Simulation summary

Task: estimate the PBEsol result for the sulfur–vacancy pair moving on the nitrogen sublattice in θ-tantalum(III) nitride (path: the lowest for long-range travel within one plane) (remark: a rival form or path lies close; not checked against measurements).
Answer: Em(ΔV/V0 = -1.5%, hydrostatic strain) 4.592 eV, Em(ΔV/V0 = +1.5%, hydrostatic strain) 4.455 eV, migration energy at -2% biaxial strain in the (001) plane 4.656 eV, migration energy at +2% biaxial strain in the (001) plane 4.360 eV, minimum hopping barrier among orientations at ε = -1% under uniaxial stress σ ∥ [100] 4.461 eV and minimum hopping barrier among orientations at ε = +1% under uniaxial stress σ ∥ [100] 4.453 eV

Q: What does r2SCAN give for diffusion of interstitial antimony in rhombohedral perovskite lanthanum aluminum oxide (path: the lowest for long-range travel, charge +3) (remark: rough, as the host's stress is far from linear; a rival form or path lies close; an unconfirmed saddle; not checked against measurements)?
A: The Em(ΔV/V0 = -1.5%, hydrostatic strain) is 1.893 eV, the Em(ΔV/V0 = +1.5%, hydrostatic strain) is 1.678 eV and the migration energy at +2% biaxial strain in the (001) plane is 1.510 eV.

Task: estimate the r2SCAN result for diffusion of interstitial hafnium in cubic boron monoarsenide (F4̄3m, no. 216) (path: the lowest for long-range travel, charge +2) (remark: not checked against measurements).
Answer: Em(ΔV/V0 = -1.5%, hydrostatic strain) 2.451 eV, Em(ΔV/V0 = +1.5%, hydrostatic strain) 2.361 eV, activation energy for migration in the most favorable orientation, (001) biaxial strain of -2% 2.431 eV, activation energy for migration in the most favorable orientation, (001) biaxial strain of +2% 2.304 eV, minimum hopping barrier among orientations at ε = -1% under uniaxial stress σ ∥ [110] 2.301 eV and minimum hopping barrier among orientations at ε = +1% under uniaxial stress σ ∥ [110] 2.223 eV

Task: estimate the r2SCAN result for Hf migration by the vacancy mechanism in zinc-blende GaAs (F-43m) (path: the lowest for long-range travel, on Ga's site, paired with a vacancy of Ga, charge -2) (remark: a rival form or path lies close; this method missed its lab check).
Answer: Em(ΔV/V0 = -1.5%, hydrostatic strain) 1.940 eV, Em(ΔV/V0 = +1.5%, hydrostatic strain) 1.914 eV, activation energy for migration in the most favorable orientation, (001) biaxial strain of -2% 1.854 eV, activation energy for migration in the most favorable orientation, (001) biaxial strain of +2% 1.802 eV, minimum hopping barrier among orientations at ε = -1% under uniaxial stress σ ∥ [110] 1.900 eV and minimum hopping barrier among orientations at ε = +1% under uniaxial stress σ ∥ [110] 1.896 eV

Q: What does r2SCAN give for diffusion of interstitial molybdenum in α-quartz germanium oxide (path: the lowest for long-range travel along one line, charge +2) (remark: a rival form or path lies close; the supercell may bias an open shell's anisotropy; not checked against measurements)?
A: The Em(ΔV/V0 = -1.5%, hydrostatic strain) is 1.249 eV, the Em(ΔV/V0 = +1.5%, hydrostatic strain) is 1.285 eV, the migration energy at -2% biaxial strain in the (001) plane is 1.212 eV, the migration energy at +2% biaxial strain in the (001) plane is 1.333 eV, the minimum hopping barrier among orientations at ε = -1% under uniaxial stress σ ∥ [100] is 1.271 eV and the minimum hopping barrier among orientations at ε = +1% under uniaxial stress σ ∥ [100] is 1.300 eV.

Task: estimate the r2SCAN result for diffusion of interstitial ruthenium in cubic aluminium arsenide (path: the lowest for long-range travel, charge 0) (remark: not checked against measurements).
Answer: Em(ΔV/V0 = -1.5%, hydrostatic strain) 1.533 eV, Em(ΔV/V0 = +1.5%, hydrostatic strain) 1.413 eV, activation energy for migration in the most favorable orientation, (001) biaxial strain of -2% 1.508 eV, activation energy for migration in the most favorable orientation, (001) biaxial strain of +2% 1.334 eV, minimum hopping barrier among orientations at ε = -1% under uniaxial stress σ ∥ [110] 1.474 eV and minimum hopping barrier among orientations at ε = +1% under uniaxial stress σ ∥ [110] 1.440 eV

Q: What does r2SCAN give for diffusion of interstitial antimony in BN (boron nitride) (F4̄3m, no. 216) (path: the lowest for long-range travel, charge -1) (remark: a rival form or path lies close; not checked against measurements)?
A: The Em(ΔV/V0 = -1.5%, hydrostatic strain) is 5.903 eV, the Em(ΔV/V0 = +1.5%, hydrostatic strain) is 5.487 eV, the activation energy for migration in the most favorable orientation, (001) biaxial strain of -2% is 6.416 eV, the activation energy for migration in the most favorable orientation, (001) biaxial strain of +2% is 5.188 eV, the minimum hopping barrier among orientations at ε = -1% under uniaxial stress σ ∥ [110] is 5.861 eV and the minimum hopping barrier among orientations at ε = +1% under uniaxial stress σ ∥ [110] is 5.627 eV.